1. (100) Au1 Ge2 Zn1 surface (space group Pmn2_1, No. 31), t_film = 6.0 Å: revPBE work function φ 4.3 eV
2. CoCu5 (space group P2/m), (001) surface, 18.5 Å film: DFT-PBEsol work function φ 5.0 eV
3. In, (001) film, approximately 13 Å thick, with W on the outermost In sites: DFT (r2SCAN) work function φ 4.5 eV
4. (101) Ge2 La1 Mn2 surface (space group I4/mmm, No. 139), t_film = 3.8 Å: DFT-PBEsol work function φ 4.6 eV
5. marcasite-type FeP2 (space group Pnnm), (010) surface, 8.4 Å film: DFT (LDA) (remark: doubtful) work function φ 5.4 eV
6. (010) Si4 V1 W1 surface (space group Cmmm, No. 65), t_film = 11.7 Å: PBE+rVV10L work function φ 4.4 eV
7. Hf1 Nb1 S4 (space group P2/m, No. 10), sheet, thickness of 2 layers: PBE+D3(BJ) work function φ 5.4 eV
8. (010) ordered W0.5Mo0.5 surface (space group Imma, No. 74), t_film = 6.7 Å: DFT-PBE work function φ 4.9 eV
9. Nb2AsP (space group Imm2), (010) surface, 15.3 Å film: DFT (LDA) work function φ 4.8 eV
10. (100) Ir1 Pt1 Si2 surface (space group Pmn2_1, No. 31), t_film = 3.5 Å: DFT-PBE work function φ 4.6 eV
11. F1 Mn1 O1 (space group Pnma, No. 62), sheet, 1 monolayer: r2SCAN+rVV10 work function φ 7.1 eV
12. NbAl3, (100) film, about 8 Å thick: rSCAN work function φ 4.5 eV